BeKLiTe2 (space group P3m1) was studied in LDA+U, where its compression modulus equals 32 GPa.
B4ScY (space group Immm) was studied in DFT (PBEsol), where its compression modulus equals 184 GPa.
Al2BOSc6 (space group Fm-3m) was studied in DFT (PBEsol), where its compression modulus equals 98 GPa.
Within DFT (PBEsol), MgSrTe2 (space group R-3m) is found to have a compression modulus of 42 GPa.